DFT results

formula  symmetry  system  theory  remark  result
Cs2ReO3Cl3  Pnma, No. 62  (100) surface, Cs-terminated, with O beneath, from the bulk band edges  HSE06 hybrid DFT  -  ionization energy 6.9 eV
Cs2Te2  Pbam  Sb on Te's site, in the growth that favours it most  r²SCAN+rVV10 with HSE06 band edges  -  energy of formation for net charge +1 with the electron chemical potential at the VBM 0.84 eV; energy of formation for net charge 0 with the electron chemical potential at the VBM 0.89 eV; energy of formation for net charge -1 with the electron chemical potential at the VBM 1.79 eV
orthorhombic ZnSiN2  -  Li substituting for Zn  r²SCAN with HSE06 band edges  further charges may be stable  zero-phonon line for electron capture in charge state 0 4.06 eV; reorganization energy for electron capture by the q = 0 defect 0.74 eV; average phonon energy ⟨ħω⟩ for electron trapping at a defect of charge 0 74 meV; lower bound on the Huang–Rhys factor S for electron capture in charge state 0 10.0; configuration-coordinate crossing-point barrier for electron capture by the 0 charge state 3.71 eV; luminescence band maximum for radiative capture of an electron by the defect with charge 0 3.32 eV
BaSiF6  R-3m, No. 166  (11-20) surface, terminated by 2 F, with BaSiF2 beneath, from the bulk band edges  r2SCAN meta-GGA  -  CBM depth below vacuum 0.5 eV
2H-MoS2  -  Cl-vacancy pair (Cl_S–Vac_S)  HSE06 hybrid DFT  -  defect magnetic moment μ in the q = 0 state 1 Bohr magnetons; defect magnetic moment μ in the q = -1 state 2 Bohr magnetons
ilmenite-type MgGeO3  R-3  N on O's site  r²SCAN with HSE06 band edges  further charges may be stable  transition level ε(+2/0) measured from the VBM 1.67 eV; transition level ε(+2/0) measured down from the CBM 4.27 eV; transition level ε(0/−1) measured from the VBM 3.01 eV; transition level ε(0/−1) measured down from the CBM 2.92 eV
RbSbBrF3  P-1, No. 2  Br self-interstitial  r²SCAN with HSE06 band edges  -  emission FWHM at room temperature for electron capture in charge state 0 0.61 eV
Sc2TeO6  P42/mnm  Sc vacancy  r²SCAN with HSE06 band edges  further charges may be stable  number of singly occupied orbitals in the +3 charge state 0.00; number of singly occupied orbitals in the +1 charge state 0.00; number of singly occupied orbitals in the -2 charge state 1; number of singly occupied orbitals in the -3 charge state 0.00
2H-WSe2  -  F in an interstitial position  r²SCAN+rVV10 with HSE06 band edges  -  transition level ε(0/−1) measured from the VBM 0.09 eV; transition level ε(0/−1) measured down from the CBM 1.41 eV
Cs3Cr2Br9  P63/mmc  (10-10) surface, ending in half a plane of Cs over Br  r²SCAN+U+rVV10  -  surface energy σ 0.2 J m⁻²
beta-AgGaO2  -  (110) surface, O-terminated, with Ga and O beneath, from the bulk band edges  HSE06 hybrid DFT  -  ionization energy 7.7 eV
BaVAs2O8  P21/c, No. 14  (110) surface, Ba-terminated, with O beneath  r²SCAN+U  -  calculated surface band gap 2.09 eV
4H-SiC  P63mc, No. 186  C-N pair (C_i–N_i)  HSE06 hybrid DFT  N_i can rearrange into a lower defect  pairing energy for EF at the VBM (energy cost of separating the pair) 2.47 eV; pairing energy for EF at midgap (energy cost of separating the pair) 4.54 eV; pairing energy for EF at the CBM (energy cost of separating the pair) 1.89 eV; pairing energy for neutral pair from neutral constituents (energy cost of separating the pair) 3.30 eV
BaGeOF4  Pbcm  Ba vacancy  r²SCAN with HSE06 band edges  -  number of singly occupied orbitals in the -1 charge state 1; number of singly occupied orbitals in the -2 charge state 0.00
PtSiSb  Pbca  Sn on Sb's site, in the growth that favours it most  r²SCAN with HSE06 band edges  -  formation energy for EF in the middle of the band gap 0.22 eV
c-BN  -  Be-Be pair (Be_B–Be_B)  HSE06 hybrid DFT  a level of Be_B–Be_B(0) may be missing  pairing energy for EF at the VBM (energy cost of separating the pair) 0.81 eV; pairing energy for neutral pair from neutral constituents (energy cost of separating the pair) 0.81 eV
AgAl(Te1−xSx)2 (x = 0.896)  I-42d, No. 122  random-alloy phase  r²SCAN+rVV10  -  E_f -0.8 eV/atom
CaFe2O(BO3)2  R32, No. 155  (10-14) surface, O-terminated, with Fe beneath, from the bulk band edges  r²SCAN+U  -  CBM depth below vacuum 3.9 eV
Ba5Mo2N7  P-1  (111) surface, ending in Ba over Ba, N, N, N, 2 Ba, BaN, N, N and Mo, from the bulk band edges  r2SCAN meta-GGA  The ionisation energy lies outside the usual range, so it may be wrong  CBM depth below vacuum 0.2 eV
zinc manganese oxide Zn3Mn3O8  C2/m, No. 12  (20-1) surface, Zn-terminated, with O beneath, from the bulk band edges  HSE06 hybrid DFT  -  ionization energy 6.5 eV
indium aluminum nitride InAlN2  Pna21, No. 33  Mg substituting for In  r²SCAN with HSE06 band edges  further charges may be stable  zero-phonon line for electron capture in charge state 0 2.14 eV; reorganization energy for electron capture by the q = 0 defect 0.55 eV; average phonon energy ⟨ħω⟩ for electron trapping at a defect of charge 0 60 meV; lower bound on the Huang–Rhys factor S for electron capture in charge state 0 9.2; configuration-coordinate crossing-point barrier for electron capture by the 0 charge state 1.15 eV; luminescence band maximum for radiative capture of an electron by the defect with charge 0 1.59 eV
Zn3P2S8  P-4n2  As on S's site, site 8i at 0.02 0.75 0.86, in the growth that favours it most  r²SCAN with HSE06 band edges  -  formation energy for EF in the middle of the band gap 1.89 eV
HfFeRhGa  F-43m  (111) surface, ending in half a plane of Fe over Ga  r2SCAN meta-GGA  -  WF 4.2 eV
magnesium phosphide MgP4  P21/c, No. 14  C substituting for P, 4e site, x = 0.25, y = 0.21, z = 0.75, in the growth limit that most favours the defect  r²SCAN with HSE06 band edges  -  energy of formation for net charge 0 with the electron chemical potential at the VBM 2.66 eV; energy of formation for net charge -1 with the electron chemical potential at the VBM 2.70 eV
tetragonal BaTiO3  -  Ru substituting for Ti  r²SCAN with HSE06 band edges  further charges may be stable; By its imaginary polar vibration the perfect crystal would distort at 0 K, and these numbers are for the undistorted form  number of singly occupied orbitals in the +4 charge state 0.00; number of singly occupied orbitals in the +3 charge state 1; number of singly occupied orbitals in the +2 charge state 2; number of singly occupied orbitals in the +1 charge state 3; number of singly occupied orbitals in the 0 charge state 2; number of singly occupied orbitals in the -1 charge state 1
zinc-blende GaP  -  Cd-Te pair (Cd_Ga–Te_P)  r2SCAN meta-GGA  -  energy of the lowest-lying structure found with net charge 0 and pair distance 4.52 Å, referenced to the closest pair 0.18 eV
LiGaSi2O6  C2/c, No. 15  vacant Li site  r²SCAN with HSE06 band edges  further charges may be stable; The perfect crystal gains by a distortion that a defect or a carrier set off in another calculation, so it is probably unstable at 0 K, and these numbers are for the undistorted form  emission FWHM at room temperature for electron capture in charge state 0 0.84 eV
gallium aluminum telluride GaAlTe3  Cc, No. 9  Si substituting for Al, Δμ at the growth limit of lowest defect ΔHf  r²SCAN+rVV10 with HSE06 band edges  -  formation energy for EF in the middle of the band gap 0.80 eV
double perovskite Ca3WO6  -  Li substituting for Ca, Wyckoff site 2a, x = 0, y = 0, z = 0  HSE06 hybrid DFT  further charges may be stable  transition level ε(+3/+1) measured from the VBM 1.17 eV; transition level ε(+3/+1) measured down from the CBM 3.57 eV; transition level ε(+1/−1) measured from the VBM 1.23 eV; transition level ε(+1/−1) measured down from the CBM 3.51 eV
indium gallium zinc oxide InGaZnO4  P2/m, No. 10  vacancy-H pair (Vac_O–H_i), alloy in an ordered configuration  PBE0  -  pairing energy for (Vac_O-H_i)^{•} from Vac_O^{×} + H_i^{•} (energy cost of separating the pair) 1.05 eV
Co3InSnS2  R-3m  (01-12) surface, ending in CoInSn over S, from the bulk band edges  HSE06 hybrid DFT  -  ionization energy 4.3 eV
thallium iron sulfide TlFe2S3  P21/m, No. 11  (100) surface, S-terminated, with Tl beneath, from the bulk band edges  HSE06 hybrid DFT  -  ionization energy 5.9 eV